Within r2SCAN meta-GGA, Mg4Sb2O9 (P-3c1) is found to have a shear modulus of 91 GPa and a Young's modulus of 230 GPa.

hexagonal Ba3(BO3)As (No. 194) was studied in r2SCAN+rVV10, where its shear modulus equals 31 GPa and its Young's modulus equals 77 GPa.

Sc4NiGe8 (Pmm2) was studied in DFT (PBEsol), where its shear modulus equals 60 GPa and its Young's modulus equals 149 GPa.

Within r2SCAN meta-GGA, Cs3Ag7 (Cmmm) is found to have a shear modulus of 12 GPa and a Young's modulus of 32 GPa.

monoclinic InSn4Bi (No. 12) was studied in r2SCAN meta-GGA, where its shear modulus equals 7 GPa and its Young's modulus equals 19 GPa.

ZnTiF6 (R-3) was studied in r2SCAN+U+rVV10, where its shear modulus equals 32 GPa and its Young's modulus equals 72 GPa.

hexagonal Sc2TaB6 (No. 191) was studied in r2SCAN meta-GGA, where its shear modulus equals 245 GPa and its Young's modulus equals 547 GPa.

Within r2SCAN+U, VMo2O6 (Pmn21) is found to have a shear modulus of 105 GPa and a Young's modulus of 276 GPa.